Within rev-vdW-DF2, an ordered monolayer of the phosphonic acid C10H6F17O3P (R-PO(OH)2 → RPO3H* + ½ H2, R = 1H,1H,2H,2H-perfluorodecyl) on bare NiAl(110) surface (3.46 molecules per nm², 2 per cell) (remark: this kind of calculation missed its lab check; such tilts were far too large) is found to have a mean polar angle of the tail axes w.r.t. the surface normal of 30.5 degrees.
Within rev-vdW-DF2, an ordered monolayer of the alcohol C10H5F17O (R-OH → RO* + H*, R = 1H,1H,2H,2H-perfluorodecyl, H* on a surface anion) on clean anatase TiO₂(101) surface (3.45 molecules per nm², 2 per cell) (remark: this kind of calculation missed its lab check; such tilts were far too large; protons moved, so the layer isn't quite the equation's product) is found to have a mean polar angle of the tail axes w.r.t. the surface normal of 30.5 degrees.
Within rev-vdW-DF2, an ordered monolayer of the thiol C6H6S (R-SH → RS* + H*, R = phenyl, H* on a surface anion) on bare tetragonal SrTiO3(001), TiO2-ended (2.2 molecules per nm², 2 per cell) (remark: this kind of calculation missed its lab check; such tilts were far too large) is found to have a mean polar angle of the tail axes w.r.t. the surface normal of 80 degrees.
An ordered monolayer of the alkene C13H24 (Si-H* + R-CH=CH2 → Si-CH2CH2R*, R = undec-10-enyl) on H-terminated Si(111) (one H per surface Si atom) (3.91 molecules per nm², 2 per cell) was studied in rev-vdW-DF2 (remark: this kind of calculation missed its lab check; such tilts were far too large), where its mean polar angle of the tail axes w.r.t. the surface normal equals 48.5 degrees.